Calculated properties

180° DW on (010) in o-ZrO2 (Pca21), with the tetragonal pattern reversed and the polar layers in register, which is locally Pbca, strained across the polar axis by +3% along a and 0% along b by r2SCAN+rVV10 => average zirconium bond length within a domain 2.177 Å, mean bond length d_av of Zr in the domain-wall layer 2.173 Å, average Zr bond length in the activated state for wall propagation 2.215 Å
amorphous In-Ga-Zn oxide (In:Ga:Zn = 2:1:1), Ga atom (neighbours O at 1.83, 1.87 and 1.95 Å; H at 1.53 Å; nearest metal Zn at 2.78 Å; 1.53 Å from the defect) at an O vacancy holding one H (charge -1; as H on metal; the missing O was bonded to 1 Ga and 2 Zn; nearest metals Zn at 1.6 Å, Ga at 1.6 Å, Zn at 2.2 Å, Zn at 2.6 Å and In at 3.3 Å) by r2SCAN ΔSCF (remark: not checked against measurements; a learned potential made the glass; the structure isn't a minimum in HSE06; it may ionize in a larger cell; metals trap two of the electrons, and in HSE06 such forms are almost never as stable as charge +1; without the cell's charged background, about 0.2 eV higher per unit of positive charge) => core-electron binding energy shift ΔCEBE of Ga 2p from the Ga mean in the defect-free film 0.22 eV
gas-phase dissociation Cu(OiPr)⁻ → Cu⁻ + OiPr by ωB97M-V//ωB97X-D3(BJ) (remark: not checked against measurements) => energy of dissociation at 0 K 2.54 eV
low-cristobalite SiO2 (101) facet terminated by single silanols at 4.9/nm², C atom (in C8H13HfO; bonded to H, 2 C and Hf; one of 4 alike) of the adsorbed product of the step O-H* + Hf(MeCp)2Me(OMe) → O-Hf(MeCp)Me(OMe)* + MeCpH, θ = 0.61 nm⁻² by r2SCAN+rVV10 (remark: the product may have lower forms) => d(C–H) 1.08 Å, shortest C-C bond distance 1.41 Å, maximum bond distance r_max(C–C) 1.42 Å, d(C–Hf) 2.48 Å, height along the surface normal, measured from the adsorbate-free slab's topmost heavy atom 2.0 Å
Dy2O3 [Ia-3], interstitial P by hybrid DFT (HSE06) => minimum P–O interatomic distance in charge state +5 1.54 Å, minimum P–O interatomic distance in charge state +3 1.61 Å, minimum P–O interatomic distance in charge state +1 1.66 Å, minimum P–O interatomic distance in charge state -1 1.91 Å, minimum P–Dy interatomic distance in charge state -3 2.48 Å
the gas-phase dissociative ionization e⁻ + isoprene → CH3C(CH2)CHCH + H⁺ + 2 e⁻, parent molecule: 2-methyl-1,3-butadiene by PBE0-D3(BJ)//ωB97X-D3(BJ) => 0 K thermochemical limit for the reaction 18.20 eV
wurtzite-structure AlN containing 16.7 at.% magnesium and 16.7 at.% hafnium relative to total cations, (0001) film, +2% biaxial strain, one Al32Mg8Hf8N48 SQS by r2SCAN+rVV10 (remark: not checked against measurements) => cell length a 3.301 Å, lattice parameter c 4.915 Å
wurtzite GaN with Be on 6.25% of the cation sites and compensating vacancies on 2.08% of the N sites, stress-free, one quasi-random Ga45Be3N47 cell, single domain by r2SCAN+rVV10 (remark: not checked against measurements) => piezoelectric stress coefficient e33 0.79 C/m2, piezoelectric stress coefficient e31 -0.40 C/m2, piezoelectric stress coefficient e15 -0.28 C/m2, e31,f piezoelectric coefficient of a substrate-clamped film -0.59 C/m2
fragmentation of surface-bound MoO2(NH) into surface-bound MoO2 and NH on the (001) face of beta-Mo2N terminated by molybdenum and nitrogen by harmonic transition-state theory on r2SCAN+rVV10//rev-vdW-DF2 (remark: the same calculation in rev-vdW-DF2 missed its lab check on barriers) => log10(k_1/s⁻¹), forward step, T = 200 °C 2.3, log10(k_1/s⁻¹), forward step, T = 300 °C 4.1, log10(k_1/s⁻¹), forward step, T = 400 °C 5.4, log10 of the reverse rate coefficient in s⁻¹ per surface site at 300 °C, for unit coverages of the reacting species 1.3
TaN/Ir(100) interface with fcc Ir and a thin melt-quenched TaN layer, areal atomic density of layer 44 nm⁻², 2 samples averaged, 118 Å² periodic surface cell by r2SCAN + Boltzmann transport (remark: this method missed its lab check; a learned potential made the layer) => diffuse scattering fraction 1 - p (0 for specular scattering) 0.752, dρ/d(1/t) per surface in the thick-film limit 5.57 μΩ cm nm
amorphous InGaZnO4, Zn atom (neighbours O at 1.84, 1.90 and 1.94 Å; nearest metal Ga at 2.76 Å; 2.76 Å from the defect) at an O vacancy (charge +2; the missing O was bonded to 1 Ga and 2 Zn; nearest metals Zn at 2.6 Å, Zn at 2.8 Å, Zn at 2.9 Å, Ga at 2.9 Å and Ga at 3.5 Å) by LAK on r2SCAN geometries (remark: such values missed their lab check; a learned potential made the glass) => ⁶⁷Zn quadrupole coupling C_Q (eQV_zz/h) 52.7 MHz, EFG asymmetry parameter η 0.48
clean (111) surface of copper in comparison with amorphous SiO2 bearing 4.1 OH per square nanometer, initial uptake of tetrakis(ethylmethylamido)hafnium after the inhibitor bis(dimethylamino)dimethylsilane (100 Pa; a full layer wherever it stays), precursor pressure of 10 Pa by transition-state theory on r2SCAN+rVV10 (no better than guessing on published processes) (remark: this method missed its lab check on sticking probabilities; first steps on ideal surfaces, not a film's selectivity; one patch of a glass that a learned potential made; the slab has a lower form; this approach missed its lab check on selectivity; uptake on Cu(111) may be too high; uptake on SiO2 is rough) => log10 of the relative uptake rate on Cu(111) versus SiO2 at 150 °C 13.4, log10 of the relative uptake rate on Cu(111) versus SiO2 at 250 °C 13.1, log10 of the relative uptake rate on Cu(111) versus SiO2 at 350 °C 12.9
Si [Fd-3m], under a constant hydrostatic pressure of 8 GPa, in tension along [111], other stresses relaxed, stress and strain counted from the hydrostatic state by DFT (r2SCAN) => relative change in volume ΔV/V_0 under 15% tensile strain 9.2 %, relative change in volume ΔV/V_0 under 17.5% tensile strain 10.7 %, relative change in volume ΔV/V_0 under 20% tensile strain 12.4 %, relative change in volume ΔV/V_0 under 22.5% tensile strain 13.6 %, relative change in volume ΔV/V_0 under 25% tensile strain 14.8 %, relative change in volume ΔV/V_0 under 27.5% tensile strain 15.8 %
clean AlN(0001) with N adatoms, reaction 2 N (adatoms) → N2(g) (desorption of a group V dimer) at two adatoms in neighbouring hollows (bare N and bare N), not counting the cost of moving one adatom there from the 2×2 pattern, 1.00 nm² cell by r2SCAN+rVV10 => ZPE correction to the reaction energy, with separated products as the final state -0.15 eV
indium zinc oxide (amorphous, 1 In per 3 Zn), Zn atom (bonded to 4 O; 3.46 Å from the defect) at an O vacancy (charge 0; the missing O was bonded to 2 In and 2 Zn; nearest metals Zn at 1.6 Å, In at 2.0 Å, Zn at 2.2 Å, In at 2.6 Å and Zn at 2.7 Å) by DFT (r2SCAN) (remark: such values missed their lab check; a learned potential made the glass; it may ionize in a larger cell) => ⁶⁷Zn quadrupole coupling C_Q (eQV_zz/h) 20.4 MHz, EFG asymmetry parameter η 0.28
Al [Fm-3m], in hydrostatic tension by RPBE => hydrostatic stress σ_h (tension positive) at 0.8% average linear strain 1.71 GPa, hydrostatic stress σ_h (tension positive) at 2% average linear strain 3.91 GPa, hydrostatic stress σ_h (tension positive) at 4% average linear strain 6.75 GPa, hydrostatic stress σ_h (tension positive) at 6% average linear strain 8.72 GPa, hydrostatic stress σ_h (tension positive) at 8% average linear strain 10.0 GPa, hydrostatic stress σ_h (tension positive) at 10% average linear strain 10.8 GPa